Computed values

Formula	Symmetry	Case	Theory	Remark	Result
SrNb4O6	P4/mmm	fluorine at an interstitial site (F_i)	r²SCAN	-	volume that one added F atom takes up 11.1 Å³; change of the cell's net moment with one F atom added 1.02 μB
Ta6Ni7	R-3m	-	r²SCAN	-	largest atomic moment 0.50 μB; magnetisation 0.00 T; size of the spin polarisation at Fermi level 0.00 %; lead of parallel spins over the best other order -4 meV per magnetic atom
nordenskiöldine (CaSn(BO3)2)	-	-	r²SCAN	-	elongation of the equilibrium shape 1; flatness of the equilibrium shape 1.05; share of the equilibrium shape on its main form of face 49 %; mean surface energy of the equilibrium shape 0.96 J/m²; formation energy of a 5 nm particle -2.545 eV per atom; sphericity of the equilibrium shape 0.911
(310) Ta11Pt4 surface	P42/mnm	-	r²SCAN	-	surface energy 2.77 J/m²
(11-1) Sr2FeTaO6 surface	P21/c	-	learned potential, on a structure that it relaxed and DFT didn't	-	adsorption energy of H by a learned potential, on a structure that it relaxed and DFT didn't -0.14 eV
(012) ordered Ba0.25Sr0.75Ag surface	Pm	-	r²SCAN	-	surface energy 0.51 J/m²
Ba2HoNbO6	Fm-3m	-	r²SCAN	-	formation energy -3.42 eV per atom
ThGeTe	I4/mmm	-	r2SCAN+rVV10	-	elongation of the equilibrium shape 1; flatness of the equilibrium shape 2.233; share of the equilibrium shape on its main form of face 52 %; mean surface energy of the equilibrium shape 0.75 J/m²; formation energy of a 5 nm particle -0.965 eV per atom; sphericity of the equilibrium shape 0.82
B2 ScAg	-	-	r²SCAN	-	bulk modulus 90 GPa
Ca7Pd8GeTe8O48	P3	-	r²SCAN	-	magnetic moment 0.00 μB per atom
Cu2ZnSiTeS3	Cm	-	r²SCAN	-	magnetic moment 0.00 μB per atom
(012) YNbN2 surface	Pnma	-	r²SCAN	-	surface energy 1.87 J/m²
NdPt2B	P6222	-	r²SCAN	-	formation energy -1.03 eV per atom
Ti4Nb3Mo2	P-1	-	r²SCAN	-	volume 16.9 Å³ per atom
Sc5Te2	P-1	no spin	r²SCAN	-	density 4.65 g/cm³; cohesive energy 4.20 eV/atom; states at Fermi level 0.708 per eV per atom
Ba7In2Se6F8	C2/m	-	HSE06	-	calculated band gap 2.17 eV
Sb2AsSe2	C2/m	-	HSE06	-	calculated least direct gap 0.52 eV; calculated band gap with spin-orbit coupling 0.29 eV
(110) MoPt2 surface	Immm	-	RPBE	-	work function 5.03 eV
(100) MgIrSi surface	Pnma	-	r²SCAN	-	surface energy 1.55 J/m²
CdInAsS	R3m	-	r2SCAN with spin-orbit coupling	-	share of Rashba's pattern in the conduction edge's spins in r2SCAN 100 %; share of the conduction edge's spins on one axis in r2SCAN 50 %; overall share of the conduction edge's spins on one axis in r2SCAN 50 %; valley splitting of the valence edge in r2SCAN 0.000 meV
(001) CaFeTeO6 surface	C2	-	r2SCAN+rVV10	-	semilocal ionisation energy 4.42 eV; semilocal electron affinity 3.58 eV
Rb2SbBr5	I4mm	neutral missing bromine atom (v_Br), in the bromine-rich limit	r2SCAN+rVV10	-	formation energy 1.60 eV
(103) LaCu2Ge2 surface	I4/mmm	-	RPBE	on (103), next to Ge and La	barrier to splitting adsorbed N2 in RPBE 2.68 eV; barrier to splitting gaseous N2 in RPBE 2.55 eV; transition-state energy for splitting N2 in RPBE 2.553 eV
pseudowollastonite-type barium metagermanate	-	-	HSE06	-	calculated band gap 5.42 eV